Sn4S5Se3 (Cm, No. 8), 46% unlike-species pairs, Cm ordering / LDA (remark: doubtful: it includes the strain energy of another functional's geometry) / total energy with respect to the Cm configuration with 33% unlike-atom pairs: -1.322 meV per atom